DFT results

| formula | space group | case | functional | remark | result |
|---|---|---|---|---|---|
| Ti3TaCd2C2 | P3m1 | on the lattice of Ti3TaIn2C2 | PBEsol+DMFT | - | maximum long-time d-shell magnetic moment in the paramagnetic phase 0.104 μB; max. d-shell μ_inst 1.579 μB; effective mass enhancement 1.098 |
| CdO3Si | P2_1/c | +2% axial strain along [010] at fixed cross-section | PBEsol | - | average nearest-neighbour interatomic distance 1.750 Å; smallest first-neighbour distance of oxygen 1.607 Å; d_max from O to its first coordination shell 1.678 Å |
| Ca2MgS3 | P-3m1 | - | r2SCAN | without LO-TO splitting | maximum zone-center phonon frequency (no LO-TO splitting) 348 cm⁻¹ |
| In3AlGaP2As3 | Pm | - | HSE06 | - | V/N 25.1 Å³ per atom |
| P2SSe2 | C2/m | at 0.5 GPa | r2SCAN+rVV10 | - | theoretical energy gap 0.34 eV |
| O6RuSr2Ti | I4/mmm | - | PET-OMat-S (machine-learned potential) | - | V/N 12.3 Å³ per atom |
| InNbO8P2 | C2/m | at 6 GPa | HSE06+BSE | - | binding energy of the first direct exciton 0.662 eV; E_opt (first bright exciton) 1.364 eV |
| Al5Co4Mo | P4/mmm | (100) in-plane biaxial strain of -3% | HSE06 | doubtful: the average over energy may be far from the value at the Fermi level itself, and can even change the other way | DOS near E_F (about ±0.2 eV) 0.231 states/eV per atom |
| NY5 | R-3m | - | r2SCAN | - | cell length a 3.538 Å; c 44.74 Å; volumetric mass density 4.710 g cm⁻³; average nearest-neighbour interatomic distance 2.988 Å |
| Al7As3P2Sb2 | Cm | - | PBEsol | - | theoretical min. direct gap 0.583 eV |
| Ca2Se3Y | P-3m1 | in the Ca2YS3 lattice | HSE06 | - | bulk elastic modulus 99 GPa |
| La4AgS7 | C2/m | +2.4% biaxial strain in the (010) plane, other dimensions held | r2SCAN | - | E_strained − E_unstrained 11.37 meV/atom; average in-plane normal stress (+ tensile, − compressive) 2.913 GPa |
| LiNbPtZn | F-43m | - | HSE12s | - | theoretical energy gap 0.90 eV |
| Cd5PRu6 | Immm | - | PBEsol | - | magnetic moment per atom 0.07 μB per atom |
| Sn5Se6 | C2/m | - | MACE-MPA-0 (machine-learned potential) | - | isotropic shear modulus μ (Hill approximation) 16.25 GPa; E_Hill 41.39 GPa; ν_VRH 0.273; polycrystalline P-wave velocity 3.013 km s⁻¹; transverse acoustic velocity v_T in polycrystalline form 1.683 km s⁻¹; elastic Debye temperature θ_D 183.5 K |
| CoCr2Ir2Ni | Pm | - | WC | doubtful: it includes the strain energy of another functional's geometry | enthalpy of formation -0.14 eV per atom |